[SevenNet-l3i5 (machine-learned potential)] BaLaNi2As2 in P-3m1: formation energy per atom = -0.94 eV/atom
[r2SCAN+SOC] In2GaAsSb2 in P3m1: formation energy per atom = -0.27 eV/atom
[r2SCAN] In3YSb2Se6 in Cm: formation energy per atom = -0.70 eV/atom
[rSCAN] Mg3ZnO4 in Pmm2 (remark: doubtful: it includes the strain energy of another functional's geometry): formation energy per atom = -2.65 eV/atom
[r2SCAN+SOC] LaSc2Al3 in P4/mmm (remark: doubtful: it includes the strain energy of another functional's geometry): formation energy per atom = -0.45 eV/atom
[r2SCAN] BaAu2Si2 in I4/mmm: formation energy per atom = -0.47 eV/atom
[MACE-MPA-0+D3(BJ) (machine-learned potential)] BaOCl in C2/m: formation energy per atom = -2.41 eV/atom
[r2SCAN] Cs2FeGeTe4 in I-42m: formation energy per atom = -0.61 eV/atom
[HSE06] LaCuSb in P6_3/mmc (remark: doubtful: it includes the strain energy of another functional's geometry): formation energy per atom = -0.96 eV/atom
[r2SCAN+rVV10] Cs2KRuH6 in Fm-3m (remark: doubtful: the run may have ended in a false, metastable or unconverged electronic or spin state): formation energy per atom = -0.22 eV/atom
[PBEsol] TiVGe in Ima2: formation energy per atom = -0.43 eV/atom
[optB88-vdW] Zn2Sn2BiP2As in C2 (remark: doubtful: it includes the strain energy of another functional's geometry): formation energy per atom = -0.08 eV/atom
[BLYP] Zn4Cd2Te5Se in Cm (remark: doubtful: it includes the strain energy of another functional's geometry): formation energy per atom = -0.54 eV/atom
[PBEsol] CsRbBr4 in C2/m: formation energy per atom = -1.38 eV/atom
[PET-MAD-S 1.6 (machine-learned potential)] Cs2AuF in Cmcm: formation energy per atom = -1.56 eV/atom
[r2SCAN] MgTa2Zr in P4mm: formation energy per atom = 0.19 eV/atom